First-principles data

(101) surface of α-cristobalite SiO2 with 4.9 Q³ silanols/nm², band of the torsion of OH bonded to Si (mixed with the bend of SeH bonded to Hf; one mode per cell) at the reacting site after the step O-HfCl3* + H2Se → O-HfCl2(SeH)* + HCl (earlier: HfCl4 binds at O-H and loses Cl as HCl), computational cell 1.6 nm² in area by DFT-PBEsol (remark: not checked against measurements; the product may have lower forms; less sure, as it couples to atoms that were held; rough, from few k-points) -> in-plane infrared intensity Ix + Iy per cell 28 km/mol